[r2SCAN] Sr2Cu (C2/m), neutral Cu vacancy, 36-atom cell, Cu-rich: formation energy = 0.50 eV